crystal & symmetry & case & functional & result \\
\hline
orthorhombic CuInSb & Fmmm & - & MACE-MPA-0 (machine-learned potential) & volume 21.4 Å³/atom \\
orthorhombic As₂GaIn₃P₂ & Amm2 & shear strain of +1.12% between the [100] and [010] directions & TPSS & theoretical smallest direct gap 0.156 eV \\
orthorhombic Al₆AsP₅ & C222 & at 1 GPa & PBEsol & lowest optical phonon at the zone centre (negative if imaginary) 105.4 cm⁻¹; mean lattice thermal conductivity at 300 K 39.23 W/(m K); mean lattice thermal conductivity at 300 K with a single isotope of each element 39.23 W/(m K) \\
TaNb2Mo3Al2 & C2 & - & PBEsol & energy of formation -0.22 eV/atom \\